First-principles data

Crystal & Symmetry & System & Functional & Remark & Result \\
\hline
substitutional F on the O site in amorphous In-Zn-O (In:Zn = 1:2) & - & avg. over sites & HSE06 (relaxed in HSE06) & a learned potential made the glass; not checked against measurements & reaction energy of filling the O vacancy (negative if favourable) (from ½F2, charge +2 when empty and +1 when filled, Fermi level at the conduction band minimum) -3.93 eV \\
fluorinated alpha-Al$_2$O$_3$(0001), 10.2 F/nm² & - & ligand transfer F* + Hhfac → hfac* + HF, which hands hfac to a top Al atom (originally bonded to 2 O and 2 F), surface area of 1.37 nm² per cell & ωB97M-V//r2SCAN+rVV10 & r2SCAN+rVV10 missed its lab check on barriers; the starting site has a lower form & activation barrier (from the adsorbed state) 0.69 eV; transition-state energy (relative to the separated reactants) -0.59 eV; reverse barrier (from the adsorbed products) 0.39 eV; overall barrier (largest rise from any state to a later one, desorption included) 0.69 eV \\
dissociative ionization of gaseous AuCl(NH$_3$) by electron impact to give AuCl + NH$_3$⁺ + 2 e⁻ & - & - & CCSD(T)//ωB97X-D3(BJ) & not checked against measurements & thermochemical threshold energy at 0 K 12.14 eV \\
polar orthorhombic Hf$_{0.5}$Zr$_{0.5}$O$_2$ (space group Pca2_1) with 6.25% of the cations replaced by Gd and 6.25% by Ta & - & zero stress, single Hf$_{14}$Zr$_{14}$Gd$_2$Ta$_2$O$_{64}$ SQS cell, homogeneous polarization switching with polar and spacer layers interchanged & DFT-r2SCAN & the same calculation in r2SCAN+rVV10 missed its lab check; another path to the same state is lower; real films switch at far lower fields & intrinsic coercive field from the path's steepest slope (forward) 10.7 MV/cm; intrinsic coercive field from the path's steepest slope (backward) 11.4 MV/cm \\
Ta(CH$_3$CH(CH$_2$)CH$_3$)F$_4$* + H* → TaF$_4$* + CH$_3$CH(CH$_3$)CH$_3$* on the Al-terminated Al$_3$Ta(110) surface & - & - & rev-vdW-DF2 & - & Ta-C distance in the transition state (breaking bond) 2.44 Å; C-H distance in the transition state (forming bond) 1.36 Å; magnitude of the transition state's imaginary frequency (rigid slab) 557 cm-1; net Bader charge on the adsorbate in the transition state -1.87 e; zero-point correction to the forward barrier 0.01 eV \\
amorphous SiO2 with 4.1 OH per nm² & - & band of the O-H stretch of OH bonded to Si (2 modes per cell) at the reacting site after the step O-H* + O-HfCl3* → (O)2HfCl2* + HCl (earlier: HfCl4 binds at O-H and loses Cl as HCl), 1.5 nm² cell & r2SCAN+rVV10 & such values missed their lab check in r2SCAN+rVV10; one small patch, and a learned potential made the glass; the product may have lower forms & harmonic wavenumber (intensity-weighted mean) 3831 cm-1; anharmonic wavenumber (Morse estimate) 3645 cm-1; harmonic wavenumber with D in place of H 2790 cm-1 \\
a-InGaZnO$_4$ & - & O atom (bonded to 3 Ga; 3.83 Å from the defect) at an O vacancy (charge +2; the missing O was bonded to 1 In and 2 Ga; nearest metals Ga at 1.9 Å, Ga at 2.2 Å, In at 2.3 Å, Zn at 2.8 Å and Zn at 2.9 Å) & LAK on r2SCAN geometries & such values missed their lab check; a learned potential made the glass & quadrupole coupling C_Q of ¹⁷O 4.62 MHz \\
Y adatom on free-standing monolayer 2H-MoTe$_2$ & - & - & DFT-HSE06 & a further charge may be stable; a charge is only barely stable & highest stable charge 2 e; lowest stable charge -1 e \\
gas-phase reaction SiCl3(NiPr2) → SiCl3 + NiPr2 & - & - & PBE0-D3(BJ) & not checked against measurements & bond dissociation enthalpy at 298 K 378.8 kJ/mol; reaction entropy at 298 K and 1 bar 205 J/(mol K) \\
surface decomposition of Rh(CH$_2$CHCH$_2$)* to Rh* + CH$_2$CHCH$_2$* over Rh(211) & - & - & harmonic transition-state theory on RPBE//rev-vdW-DF2 & no saddle was found on the path & log10 of the forward rate constant in s⁻¹ (200 °C) 13.0; log10 of the forward rate constant in s⁻¹ (300 °C) 13.1; log10 of the forward rate constant in s⁻¹ (400 °C) 13.1; log10 of the backward rate constant in s⁻¹ (300 °C, per site at unit coverages) 11.1 \\
the gas-phase reaction SbF3 + NH3 → SbF2(NH2) + HF & - & - & transition-state theory on CCSD(T)//PBE0-D3(BJ) & not checked against measurements; the saddle lies below the separated products; the barrier from the reactants' complex may be much higher & log10 of the rate per molecule in s⁻¹ under 100 Pa of the co-reactant (200 °C) -1.1; log10 of the rate per molecule in s⁻¹ under 100 Pa of the co-reactant (300 °C) -0.4; log10 of the rate per molecule in s⁻¹ under 100 Pa of the co-reactant (400 °C) 0.1 \\
cleavage of bromine from surface-bound MoOBr$_2$, with MoOBr and Br both staying adsorbed, on tetragonal MoSi$_2$(112) terminated by silicon & - & - & rev-vdW-DF2 & this method missed its lab check; no saddle, as the path falls straight to the products; the top lies below the separated reactants or products & energy of the proposed path's top above the adsorbed reactant -0.06 eV \\
H at an interstitial site in amorphous In-Ga-Zn oxide (In:Ga:Zn = 1:1:4 at. ratio) & - & averaged over O sites with 1 Ga + 2 Zn neighbours & DFT-r2SCAN & a learned potential made the glass; not checked against measurements & energy relative to the average O site (charge +1) -0.19 eV \\
unpassivated silicon (100) in the p(2×2) tilted-dimer structure & - & Ga atom (bonded to 3 C, and to Si of the surface) of intact adsorbed GaMe3, θ = 0.85 nm⁻² & r2SCAN ΔSCF on r2SCAN+rVV10 geometries & not checked against measurements; at best metastable, as a reacted form is lower & core-level Ga 2p3/2 binding-energy shift (relative to Ga bonded to 3 C in gaseous GaMe3) -3.02 eV; initial-state part of the Ga 2p3/2 shift (relative to Ga bonded to 3 C in gaseous GaMe3) -0.72 eV; final-state (screening) part of the Ga 2p3/2 shift (relative to Ga bonded to 3 C in gaseous GaMe3) -2.30 eV \\
gas-phase negative-ion formation process PO + e⁻ → O⁻ + P & - & - & CCSD(T)//ωB97X-D3(BJ) & not checked against measurements & thermochemical threshold energy at 0 K 4.60 eV \\
AlHF⁻ + H dissociation channel of electron attachment to an isolated AlH$_2$F molecule & - & - & CCSD(T)//ωB97X-D3(BJ) & not checked against measurements & thermochemical threshold energy at 0 K 2.26 eV \\
Mo(C$_2$H$_4$)F$_4$ adsorbate on Mo(110) & - & - & rev-vdW-DF2 & some starts fell apart, so it may be short-lived & shortest bond from adsorbate Mo to surface Mo 2.57 Å; shortest bond from adsorbate C to surface Mo 2.31 Å; shortest bond from adsorbate H to surface Mo 2.04 Å; shortest bond from adsorbate F to surface Mo 2.12 Å; longest C-H bond length within the adsorbate 1.15 Å; Mo-C bond length within the adsorbate 2.30 Å \\
amorphous HfO2 on amorphous In2O3 & - & Hf atom (bonded to 5 O at 1.97 to 2.46 Å and 1 N at 2.05 Å; bonded to the added N; 0.9 Å into the amorphous HfO2 from the interface) at an O vacancy with added NH (charge +4; 1.3 Å into the amorphous In2O3 from the interface) in a stack & DFT-HSE06 & one small model of the interface; includes a wider rearrangement of the stack; atoms move off their sites; the passivant doesn't stay bonded at the defect & intrinsic-atomic-orbital (IAO) charge of Hf (ground state) 1.52 e \\
HZO & Pc & defect pair of C incorporated on the O sublattice and C incorporated on the O sublattice, polar orthorhombic phase, Hf and Zr in alternate (001) planes, charge -2, at a 4-fold site of O and a 3-fold site of O, C1 symmetry, local vibrational mode: the highest of 2, mainly a stretch of C-C & PBEsol at r2SCAN's lattice & its lab check passed, but had no case like this & harmonic wavenumber 1029 cm-1 \\
the reaction HCHO* → HCO* + H* on Hf/N-terminated HfN(100) & - & - & harmonic transition-state theory on RPBE//rev-vdW-DF2 & the program warned about an electronic state & log10 of the forward rate constant in s⁻¹ (200 °C) 2.2; log10 of the forward rate constant in s⁻¹ (300 °C) 4.1; log10 of the forward rate constant in s⁻¹ (400 °C) 5.5; log10 of the backward rate constant in s⁻¹ (300 °C, per site at unit coverages) 7.7; log10 of the reaction probability per collision from the gas (300 °C) 0.0 \\
pristine W(110) & - & dicarbonyl(methylcyclopentadienyl)(nitrosyl)molybdenum adsorbed on a full inhibitor layer of (dimethylamino)trimethylsilane (bound by SiMe3(NMe2) → SiC5H14N* + ½ H2; 2.0 per nm²), A = 1.48 nm² per cell & transition-state theory on r2SCAN+rVV10 & not checked against measurements; with estimated vibrations & log10 of the rate constant of molecular desorption in s⁻¹ (150 °C) 12.3 \\
bare TiN(100) & - & TiCl4 adsorbed on a full inhibitor layer of aniline (bound by aniline → C6H6N* + ½ H2; 4.5 per nm²), 1.78 nm² cell, gas at 10 Pa & transition-state theory on optB88-vdW//r2SCAN+rVV10 & not checked against measurements; its electronic state is in doubt; the adsorbed precursor has a lower state, perhaps behind a barrier; with estimated vibrations & log10 of the equilibrium fractional coverage by the intact molecule, ignoring reactions (250 °C) -7.9 \\
gaseous ZrH2F2 & - & name: difluorodihydridozirconium & ωB97X-D3(BJ) & - & zero-point energy 0.432 eV; lowest harmonic wavenumber 164 cm-1; highest harmonic wavenumber 1760 cm-1 \\
gas-phase reaction Hf(N(CH3)2)4 → Hf(N(CH3)2)3(CH3N) + CH3 & - & - & RPBE//PBE0-D3(BJ) & not checked against measurements & reaction enthalpy at 298 K 280.4 kJ/mol \\